Calculations on ClF$_3$ on Ru(0001)-(1×1)-H with H in fcc hollow sites (molecularly adsorbed at 0.99 per nm²) with r²SCAN+rVV10 (remark: not checked against measurements; at best metastable, as a reacted form is lower in r2SCAN+rVV10) yield an adsorption energy E$_{ads}$ (negative = exothermic) of -0.50 eV.

Calculations on AlCl3 adsorbed on a free monolayer of h-BN (coverage 0.74 per nm², intact) with ωB97M-V//r²SCAN+rVV10 (remark: not checked against measurements; counts from the monomer, though the vapour can be largely dimers) yield an adsorption energy E$_{ads}$ (negative = exothermic) of -0.91 eV.